Simulation summary

- siderite (FeCO3) (R-3c): DFT-PBE density of electronic states g(E) within roughly 0.2 eV on either side of the Fermi level 0.850 states/eV per atom, electron spin polarization in an energy window around E$_F$ -100 %, largest local magnetic moment (spin contribution) 3.595 μB [experimental value: ordered moment = 5 μB (calcite type, for Fe, neutron diffraction)]